Calculated properties

crystal	space group	case	theory	remark	result
isolated neutral He–B diatomic system	-	zero of energy at infinitely separated atoms, lowest electronic state obtained	scalar-relativistic CCSD(T)	not checked against measurements	potential energy of interaction with the atoms 1.2 Å apart 2.277 eV; potential energy of interaction with the atoms 1.3 Å apart 1.805 eV; potential energy of interaction with the atoms 1.4 Å apart 1.434 eV; potential energy of interaction with the atoms 1.5 Å apart 1.129 eV; potential energy of interaction with the atoms 1.6 Å apart 0.877 eV; potential energy of interaction with the atoms 1.8 Å apart 0.507 eV
cadmium-doped tetragonal Hf0.5Zr0.5O2 (space group P42/nmc) with Cd on 9.38% of its cation sites and compensating vacancies on 4.69% of its O sites	-	relaxed lattice parameters and positions (zero stress), one Zr15Hf14Cd3O61 SQS, no configurational averaging	HSE06 hybrid DFT	not checked against measurements; the tetragonal cell is distorted, and is tetragonal only on average; the cell is held, and may deform if free	direction-averaged optical permittivity 4.50
amorphous In-Ga-Zn oxide (In:Ga:Zn = 10:1:1)	-	In atom (neighbours O at 2.01, 2.04, 2.11, 2.37 and 2.40 Å; nearest metal In at 3.06 Å; 2.48 Å from the defect) at an O vacancy (charge +2; the missing O was bonded to 3 In; nearest metals In at 2.3 Å, In at 2.5 Å, In at 3.0 Å, In at 3.2 Å and In at 3.5 Å)	LAK on r2SCAN geometries	such values missed their lab check, which had only other elements; a learned potential made the glass	¹¹⁵In nuclear quadrupole coupling constant (C_Q) -402 MHz; EFG asymmetry parameter η 0.29
Ge(111) with a monolayer of H (one on each outermost Ge atom)	-	etch step (*Ge)3GeF + HF(g) + H2O(g) → (*Ge)2GeF2 + *GeH + H2O(g) (HF breaking the Ge-Ge back bond, with H2O as the proton's relay), 1.25 nm² surface cell	r2SCAN+rVV10	its k-points omit Γ, so the gap may be too wide	slab LUMO energy vs. vacuum after reaction, with any gas-phase product removed -3.65 eV
the reaction AlHBr* → AlBr* + H* on Mo(110)	-	-	RPBE//rev-vdW-DF2	this method puts whole depositions too far uphill; a bond is so stretched that an adsorbate may be little more than its pieces	ΔE_rxn (species adsorbed separately) -0.55 eV
Ti single atom on defective free-standing 1H-MoS2 monolayer with a seven-atom vacancy (1 Mo + its 6 S neighbours)	-	-	rev-vdW-DF2 on r2SCAN+rVV10 geometries	not checked against measurements; the top is a crossing of two electronic states; the empty opening is metastable; assumes that the spin changes freely; leaving the opening costs more	trans-sheet penetration energy barrier measured from the as-landed position 0.22 eV
one F atom replacing one O atom in amorphous In-Ga-Zn oxide (In:Ga:Zn atomic ratio 4:1:1)	-	defect charge +1, fluoride anion with In–F bonds of 2.18 Å, 2.18 Å and 2.20 Å	r2SCAN meta-GGA	a learned potential made the glass	wavenumber of the highest harmonic normal mode of the defect in a frozen host 410 cm^-1; QTAIM charge of that F atom -0.79 e
hydroxylated anatase TiO2(001) at a terminal OH coverage of 4.7 nm⁻²	-	C atom (in C2H5Zn; bonded to 2 H, C and Zn) of the adsorbed product of the step O-H* + ZnEt2 → O-ZnEt* + C2H6, adsorbed at a surface density of 0.78 × 10¹⁴ per cm²	r2SCAN+rVV10	the real surface's full reconstruction is left out; the product may have lower forms	interatomic distance between bonded C and H atoms 1.09 Å; bonded C–C distance 1.53 Å; interatomic distance between bonded C and Zn atoms 1.93 Å; vertical distance above the highest heavy atom of the adsorbate-free surface 2.9 Å
gaseous Zr(SiH3)4	-	name: tetrakis(silyl)zirconium	binary-encounter-Bethe (BEB) theory on Hartree-Fock orbitals with an ωB97M-V threshold	not checked against measurements; Hartree-Fock's electronic state may differ from DFT's	total electron-impact ionization cross section at 70 eV 23.3 Å²; total electron-impact ionization cross section at 100 eV 21.5 Å²; total electron-impact ionization cross section at 200 eV 15.8 Å²; total electron-impact ionization cross section at 500 eV 8.72 Å²; total electron-impact ionization cross section at 1000 eV 5.16 Å²
H-covered Si(001)-2×1 with rebonded SB steps	-	reaction SiHCl(g) + H* → SiH2Cl* (insertion in a surface bond) at a surface Si atom that is rebonded to a step, 4.73 nm² cell	r2SCAN+rVV10	not checked against measurements	adsorption energy before reaction (negative if bound) -1.21 eV; energy of the product at the best site found, relative to the separated reactants -2.57 eV
bare Ru(0001) surface	-	Cl atom (bonded to 3 Ru of the surface) of reacted HCl (split into Cl (on Ru) and H (on Ru)), adsorbed at a surface density of 0.99 × 10¹⁴ per cm²	PBEsol ΔSCF on r2SCAN+rVV10 geometries	other products may be lower	Cl 2p3/2 core-level binding energy (CLBE, Fermi-level reference, aligned to one measured peak) 198.98 eV
reaction Ti(N(CH3)2)4(g) + 2 SiH3CH3(g) → TiSi2(s) + 4 CH3NCH2(g) + 4 H2(g) + 2 CH4(g)	-	-	ωB97M-V with measured sublimation enthalpies and rev-vdW-DF2's formation energy of the solid	this method missed its lab check	ΔH_rxn(298 K) 2.99 eV
HfSiO4	I4_1/amd	V_O, charge -1, spin 1/2, about Cs symmetry, nucleus: O with 1 Si at 1.59 Å and 2 Hf at 2.02 to 2.76 Å, 2.76 Å from the atom with the most spin	r2SCAN on HSE06 geometries	this charge is never the stable one	¹⁷O quadrupole coupling constant -3.14 MHz; spin-up minus spin-down electron count in the atom's Voronoi cell 0.017 electrons
a-SiOC (9 at.% C, H-free, Si42C10O64 supercell)	-	one H2 molecule, at one supercell's bottleneck, ringed by 7 Si and 7 O atoms and centred 2.3 Å from the nearest atom of the empty host, with a closest H–O contact of 2.21 Å	r2SCAN+rVV10	the glass is a bond-switching model	length of the activated jump 5.9 Å; maximum net displacement of a glass atom in the jump over the barrier 0.0 Å; single-jump Ea from the less stable side (coarser settings) 0.28 eV; single-jump Ea from the more stable side (coarser settings) 0.29 eV
reaction Ir(EtCp)(chd)* → Ir(EtCp)* + chd* on Ir(111)	-	chd: 1,3-cyclohexadiene	rev-vdW-DF2	this method missed its lab check; the path may rise further; only an estimate, as no saddle converged	energy barrier for the surface reaction from the adsorbed initial state 0.64 eV; transition-state energy relative to the gas-phase reactant -0.65 eV
YRu2Si2	I4/mmm	r2SCAN-optimized geometry	r2SCAN+SOC	-	a-axis ρ₀λ figure of merit in the constant-mean-free-path approximation 16.2 ×10⁻¹⁶ Ω m²; (ρ₀λ)_c, constant mean free path 10.0 ×10⁻¹⁶ Ω m²; ρλ (constant λ, from direction-averaged σ) 13.4 ×10⁻¹⁶ Ω m²
wz-AlN:Mg,Ta with 16.7% Mg and 8.33% Ta as percentages of all cation sites	-	(0001) film, 0% biaxial strain, one Al36Mg8Ta4N48 SQS, single-domain	r2SCAN meta-GGA	the same calculation in r2SCAN+rVV10 missed its lab check	clamped-film piezoelectric coefficient d33,f along the film normal 6.13 pm/V
gas-phase reaction TiCl3(NHMe) → TiCl3 + NHMe	-	-	ωB97M-V//PBE0-D3(BJ)	not checked against measurements; unsure, as CCSD(T) disagrees	BDE_298 295.5 kJ mol⁻¹; ΔG_rxn at 298 K and 1 bar 245 kJ mol⁻¹; ΔG_rxn at 500 K and 1 bar 211 kJ mol⁻¹; ΔG_rxn at 700 K and 1 bar 177 kJ mol⁻¹
amorphous Ga-Zn-O with Ga:Zn = 2:1	-	H atom (neighbours Ga at 1.58 Å (which has 3 O); nearest O at 2.62 and 2.75 Å) at an O vacancy holding one H (charge +1; as H on metal; the missing O was bonded to 2 Ga and 1 Zn; nearest metals Ga at 1.8 Å, Zn at 2.2 Å, Ga at 2.8 Å, Ga at 3.1 Å and Ga at 3.3 Å)	r2SCAN meta-GGA	such values missed their lab check, which had only other elements; a learned potential made the glass	C_Q (e²qQ/h) of ²H 0.071 MHz; EFG asymmetry parameter η 0.04
rearranged hydroxyl-terminated (OH) hexagonal La2O3(0001) slab after HCl adsorption at 6.7 molecules nm⁻²	-	removal of one surface atom as H2O(g), 1.20 nm² surface cell	HSE06//r2SCAN+rVV10	not checked against measurements; a rebuilt layer, which a real surface needn't reach; an upper bound	ΔE_rem (minimum over sites found, any ligands supplied by the surface) 0.62 eV
α-Al2O3	R-3c	C on Al's site next to interstitial O, charge +2, C1 symmetry, atom: the defect's C, with 4 O as neighbours	r2SCAN meta-GGA	-	largest eigenvalue of the on-site force-constant matrix (all other atoms held fixed) 46.6 eV/Å²; intermediate principal value of the onsite force-constant tensor Φii (all other atoms clamped) 40.8 eV/Å²; self-force constant along the softest principal axis with the rest of the lattice frozen 36.1 eV/Å²
chlorinated m-HfO2(-111) with 2.3 terminal and 6.9 bridging Cl per nm²	-	etch step *HfCl2 + *O + HF(g) + H2O(g) → *HfCl2-F + *O-H + H2O(g) (HF splitting its H-F bond over HfCl2 and O, with H2O as the proton's relay), at a site where one Hf atom starts bonded to O at 1.98, O at 2.03, O at 2.06, O at 2.17, O at 2.31, Cl at 2.42, Cl at 2.73 Å, 1.31 nm² cell	RPBE//r2SCAN+rVV10	not checked against measurements; includes the strain of a crowded layer	co-adsorption energy of both molecules before reaction (negative if bound) -0.26 eV; ΔE (separated reactants → separated products) 1.77 eV; reaction energy ΔE = E(separated products) − E(separated reactants), best site found -0.27 eV; ΔE from separated reactants to adsorbed products, prior to desorption 1.75 eV
GaMe3 adsorbed on β-Si3N4(0001) with 6.0 NH2 and 6.0 NH per nm²	-	coverage 0.67 per nm², intact	rev-vdW-DF2//r2SCAN+rVV10	not checked against measurements	Ead (negative values indicate attraction to the surface) -0.89 eV
gas-phase reaction Ti(OiPr)4 + H2O → Ti(OH)(OiPr)3 + iPrOH	-	-	transition-state theory on ωB97M(2)//PBE0-D3(BJ)	not checked against measurements; the saddle lies below the separated products; the barrier from the reactants' complex may be much higher	log10(k_obs/s⁻¹) under pseudo-first-order conditions, 100 Pa co-reactant, 200 °C 0.5; log10(k_obs/s⁻¹) under pseudo-first-order conditions, 100 Pa co-reactant, 300 °C 0.8; log10(k_obs/s⁻¹) under pseudo-first-order conditions, 100 Pa co-reactant, 400 °C 1.1
formation of the neutral aqueous complex [CrCl3(H2O)3] from [CrCl2(H2O)4]⁺ and Cl⁻ with release of H2O	-	-	ωB97M-V/SMD//B3LYP-D4 with 12 explicit outer waters	this method missed its lab check; the method's mean absolute error on like measurements is 1.8 log units	log10 of the complex formation constant at 25 °C -4.0; standard reaction Gibbs energy at 25 °C 22.8 kJ mol⁻¹
Ga0.75Sc0.25N (wurtzite), O content 6.25% of anion sites, compensating cation vacancies 2.08% of cation sites	-	relaxed lattice parameters and positions (zero stress), one Ga35Sc12N45O3 SQS, no configurational averaging	r2SCAN+rVV10	-	effective coordination number around O 3.0; mean bond distance of O to its bonded neighbours 1.935 Å
amorphous SiCN:H with a hydrogen content of 21 at.% (simulation cell Si46N32C26H28)	-	reaction Si-C + NH3 → Si-NH2 + H-C of one molecule with one Si-C bond, at one 1.92 Å bond picked for a low transition state, with the attacked Si bonded to 1 H, 1 N and 2 C, and the leaving C to 1 H and 3 Si at angles of 97°, 112° and 133° to the bond	PBE0-D3(BJ) on r2SCAN+rVV10 geometries	not checked against measurements; the glass is a bond-switching model; this glass's gap and easiest reactions may be those of defects	reactant complex energy with respect to the isolated molecule and the empty glass -0.58 eV
gas-phase reaction GaMe3(NH2Me) → GaMe3 + MeNH2	-	-	PBE0-D3(BJ)	this method missed its lab check	BDE_298 77.1 kJ mol⁻¹; ΔrS(298 K, 1 bar) 159 J/(mol K)
aqueous cleavage of the Si-F bond of Si(SiH3)3-F (a cluster model of silicon after a halogen's etch) by water (helped by NH4⁺)	-	direct mechanism with no adduct intermediate, 3 additional explicit waters, etchant concentration 1 mol/L	PBE0-D3(BJ)/SMD//B3LYP-D4	this method missed its lab check; the change with temperature is unreliable	log₁₀(k_TST/s⁻¹) per bond (80 °C, [etchant] = 1 M) -0.9
the gas-phase dissociative electron attachment e⁻ + CHFBr2 → CHFBr⁻ + Br	-	-	r2SCAN-D4//ωB97X-D3(BJ)	not checked against measurements	thermodynamic threshold energy at 0 K 1.47 eV
α-cristobalite SiO2(101) surface with 4.9 single silanol groups per nm²	-	band of the rock of CH3 bonded to N (mixed with the antisymmetric deformation of CH3 bonded to N; N-C stretch of CH3 bonded to N; the highest in wavenumber of 3 such; one mode per cell) at the reacting site after the step O-Hf(C5H5)(NMe2)2* → O-HfH(C5H5)(NMe2)* + MeN=CH2 (earlier: HfCp(NMe2)3 binds at O-H and loses NMe2 as HNMe2), cell area 1.6 nm²	DFT (PBEsol)	not checked against measurements; the product may have lower forms; rough, from few k-points	absolute IR intensity A per cell (E ∥ surface, both directions summed) 20 km/mol
indiffusion of atomic nitrogen at the nickel/silicon-terminated NiSi(111) surface	-	axes b < a < c, the most weakly bound atom of an adsorbed layer of 5.2 N atoms/nm² (4 per cell), with the others left on the surface, from its most stable site on the surface to that up to 2.15 Å deep	RPBE + harmonic transition-state theory on rescaled rev-vdW-DF2 geometries and vibrations	not checked against measurements; the layer reconstructs the surface, and other reconstructions may be lower	log₁₀ rate constant (s⁻¹) at 200 °C -7.9; log₁₀ rate constant (s⁻¹) at 300 °C -4.2; log₁₀ rate constant (s⁻¹) at 400 °C -1.7